[DFT-LDA] ZrTi₃Co₄Si₄ [I4mm] (remark: doubtful: it includes the strain energy of another functional's geometry): ΔH_f = -0.78 eV atom⁻¹
[MACE-MPA-0 (machine-learned potential)] Cs3TeO4H [P-43m]: ΔH_f = -1.29 eV atom⁻¹
[r²SCAN] BaAuZn₂ [R3̄m]: cell volume per atom = 25.0 Å³/atom
[GGA-PBEsol] CsRb₄AgO₂Te [P4/mmm]: conduction-band effective mass = 0.53 m_0
[r²SCAN] NiSc₂O [R3m]: mass density = 4.929 g/cm³, mean distance to the closest neighbouring atom = 2.347 Å, a-axis length = 3.122 Å, unit-cell edge length c = 19.71 Å, avg. NN distance at the Ni site (12 neighbors) = 2.874 Å
[r²SCAN] Ca₄PAsI₂ [P2/m]: ΔH_f = -1.71 eV atom⁻¹
[PET-OMAD-S (machine-learned potential)] Sc2NbB6 [P6/mmm]: cell volume per atom = 9.4 Å³/atom
[PET-MAD-S 1.6 (machine-learned potential)] Zr₆AgIn [Pm3̄]: bulk modulus B_0 = 96 GPa